Simulation summary

Calculations on monoclinic NbCo$_{2}$CdP$_{3}$ in Pm with r²SCAN+rVV10 (remark: the magnetic order is undecided) yield a maximum atomic magnetic moment μ$_{max}$ of 0.35 Bohr magnetons, a saturation magnetic polarisation J$_{s}$ of 0.03 T and a magnitude of the spin polarization at the Fermi level of 21 %.
Calculations on tetragonal Ti$_{5}$VNi$_{4}$ in P4/m with DFT (r2SCAN) yield a maximum atomic magnetic moment μ$_{max}$ of 1.69 Bohr magnetons, a saturation magnetic polarisation J$_{s}$ of 0.06 T, a magnitude of the spin polarization at the Fermi level of 15 % and an energy of the lowest non-ferromagnetic order relative to the ferromagnetic state of 35 meV per magnetic atom.
Calculations on Cr2NiIn in F-43m with DFT (r2SCAN) yield a maximum atomic magnetic moment μ$_{max}$ of 3.37 Bohr magnetons, a saturation magnetic polarisation J$_{s}$ of 0.16 T, a magnitude of the spin polarization at the Fermi level of 0.00 % and an energy of the lowest non-ferromagnetic order relative to the ferromagnetic state of -214 meV per magnetic atom.
With r²SCAN+rVV10, we obtain for trigonal NiCoMnMo$_{4}$B$_{7}$N$_{7}$S$_{8}$Cl$_{6}$ in P3 a maximum atomic magnetic moment μ$_{max}$ of 4.48 Bohr magnetons, a saturation magnetic polarisation J$_{s}$ of 0.00 T and an energy of the lowest non-ferromagnetic order relative to the ferromagnetic state of -2 meV per magnetic atom.
Calculations on rhombohedral Sr$_{7}$Ru$_{2}$O$_{12}$ in R32 with DFT (r2SCAN) yield a maximum atomic magnetic moment μ$_{max}$ of 1.51 Bohr magnetons, a saturation magnetic polarisation J$_{s}$ of 0.00 T and an energy of the lowest non-ferromagnetic order relative to the ferromagnetic state of -15 meV per magnetic atom.
Calculations on triclinic Mn$_{4}$Fe$_{3}$Ga$_{2}$ in P-1 with DFT (r2SCAN) yield a maximum atomic magnetic moment μ$_{max}$ of 3.53 Bohr magnetons, a saturation magnetic polarisation J$_{s}$ of 0.00 T, a magnitude of the spin polarization at the Fermi level of 0.00 % and an energy of the lowest non-ferromagnetic order relative to the ferromagnetic state of -6 meV per magnetic atom.
Calculations on monoclinic Cu$_{3}$FeRh$_{4}$O$_{9}$ in C2/m with r²SCAN+U (remark: the magnetic order is undecided) yield a maximum atomic magnetic moment μ$_{max}$ of 4.00 Bohr magnetons, a saturation magnetic polarisation J$_{s}$ of 0.30 T and an energy of the lowest non-ferromagnetic order relative to the ferromagnetic state of 0.0 meV per magnetic atom.
With DFT (r2SCAN), we obtain for triclinic Mg$_{2}$TaO$_{4}$ in P1 a maximum atomic magnetic moment μ$_{max}$ of 0.21 Bohr magnetons, a saturation magnetic polarisation J$_{s}$ of 0.00 T and an energy of the lowest non-ferromagnetic order relative to the ferromagnetic state of -11 meV per magnetic atom.
Calculations on VO in Cmcm with r²SCAN+U yield a maximum atomic magnetic moment μ$_{max}$ of 2.11 Bohr magnetons, a saturation magnetic polarisation J$_{s}$ of 0.00 T and an energy of the lowest non-ferromagnetic order relative to the ferromagnetic state of -508 meV per magnetic atom.
With DFT (r2SCAN), we obtain for hexagonal Mn$_{2}$CN in P-6m2 a maximum atomic magnetic moment μ$_{max}$ of 2.39 Bohr magnetons, a saturation magnetic polarisation J$_{s}$ of 0.00 T, a magnitude of the spin polarization at the Fermi level of 0.00 % and an energy of the lowest non-ferromagnetic order relative to the ferromagnetic state of -163 meV per magnetic atom.
With DFT (r2SCAN), we obtain for rhombohedral Ca$_{3}$Ru in R-3m a maximum atomic magnetic moment μ$_{max}$ of 0.09 Bohr magnetons, a saturation magnetic polarisation J$_{s}$ of 0.00 T and a magnitude of the spin polarization at the Fermi level of 0.00 %.
With r²SCAN+U, we obtain for rhombohedral Cs$_{45}$Ti$_{3}$O$_{28}$ in R3 (remark: the magnetic order is undecided) a maximum atomic magnetic moment μ$_{max}$ of 0.23 Bohr magnetons and a saturation magnetic polarisation J$_{s}$ of 0.00 T.
Calculations on triclinic BaNiInO$_{4}$ in P-1 with r²SCAN+U yield a maximum atomic magnetic moment μ$_{max}$ of 1.06 Bohr magnetons, a saturation magnetic polarisation J$_{s}$ of 0.00 T and an energy of the lowest non-ferromagnetic order relative to the ferromagnetic state of -6 meV per magnetic atom.
With DFT (r2SCAN), we obtain for orthorhombic CsCr$_{2}$F$_{6}$ in Imma a maximum atomic magnetic moment μ$_{max}$ of 2.90 Bohr magnetons, a saturation magnetic polarisation J$_{s}$ of 0.57 T and an energy of the lowest non-ferromagnetic order relative to the ferromagnetic state of 4 meV per magnetic atom.
Calculations on tetragonal Ti$_{4}$MnIn$_{2}$Al in P4/mmm with DFT (r2SCAN) yield a maximum atomic magnetic moment μ$_{max}$ of 3.49 Bohr magnetons, a saturation magnetic polarisation J$_{s}$ of 0.00 T, a magnitude of the spin polarization at the Fermi level of 0.00 % and an energy of the lowest non-ferromagnetic order relative to the ferromagnetic state of -52 meV per magnetic atom.
With DFT-PBEsol, we obtain for Mn3Ti8N12 in C2/m a maximum atomic magnetic moment μ$_{max}$ of 2.61 Bohr magnetons, a saturation magnetic polarisation J$_{s}$ of 0.48 T, a magnitude of the spin polarization at the Fermi level of 17 % and an energy of the lowest non-ferromagnetic order relative to the ferromagnetic state of 118 meV per magnetic atom.
With DFT (r2SCAN), we obtain for orthorhombic ErFe3N4 in Pmn21, orthorhombic (remark: 4f moments left out) a maximum atomic magnetic moment μ$_{max}$ of 3.12 Bohr magnetons, a saturation magnetic polarisation J$_{s}$ of 0.00 T and a magnitude of the spin polarization at the Fermi level of 0.00 %.
With r²SCAN+U, we obtain for hexagonal Cu$_{2}$CoScO$_{5}$ in P6$_{3}$mc (remark: the magnetic order is undecided) a maximum atomic magnetic moment μ$_{max}$ of 2.15 Bohr magnetons, a saturation magnetic polarisation J$_{s}$ of 0.00 T and a magnitude of the spin polarization at the Fermi level of 0.00 %.
With hybrid DFT (HSE06), we obtain for tetragonal ScOsO$_{4}$ in I4$_{1}$md a maximum atomic magnetic moment μ$_{max}$ of 1.28 Bohr magnetons, a saturation magnetic polarisation J$_{s}$ of 0.00 T and an energy of the lowest non-ferromagnetic order relative to the ferromagnetic state of -142 meV per magnetic atom.
With DFT (r2SCAN), we obtain for orthorhombic TaW$_{2}$N$_{5}$ in Cmcm a maximum atomic magnetic moment μ$_{max}$ of 0.46 Bohr magnetons, a saturation magnetic polarisation J$_{s}$ of 0.00 T, a magnitude of the spin polarization at the Fermi level of 0.00 % and an energy of the lowest non-ferromagnetic order relative to the ferromagnetic state of -13 meV per magnetic atom.
With DFT (r2SCAN), we obtain for orthorhombic SrNb in Cmcm a maximum atomic magnetic moment μ$_{max}$ of 0.56 Bohr magnetons, a saturation magnetic polarisation J$_{s}$ of 0.00 T, a magnitude of the spin polarization at the Fermi level of 0.00 % and an energy of the lowest non-ferromagnetic order relative to the ferromagnetic state of -8 meV per magnetic atom.
With r²SCAN+U, we obtain for monoclinic La$_{6}$Cr$_{6}$O$_{17}$ in C2 a maximum atomic magnetic moment μ$_{max}$ of 2.64 Bohr magnetons and a saturation magnetic polarisation J$_{s}$ of 0.00 T.
With r²SCAN+rVV10, we obtain for triclinic YbSiBr$_{6}$ in P-1 (remark: the magnetic order is undecided) a maximum atomic magnetic moment μ$_{max}$ of 0.44 Bohr magnetons, a saturation magnetic polarisation J$_{s}$ of 0.02 T, a magnitude of the spin polarization at the Fermi level of 100 % and an energy of the lowest non-ferromagnetic order relative to the ferromagnetic state of 0.0 meV per magnetic atom.
Calculations on monoclinic YCo$_{3}$Ti$_{2}$N$_{4}$ in P2$_{1}$/m with DFT (r2SCAN) (remark: the magnetic order is undecided) yield a maximum atomic magnetic moment μ$_{max}$ of 2.16 Bohr magnetons, a saturation magnetic polarisation J$_{s}$ of 0.42 T, a magnitude of the spin polarization at the Fermi level of 37 % and an energy of the lowest non-ferromagnetic order relative to the ferromagnetic state of 0.0 meV per magnetic atom.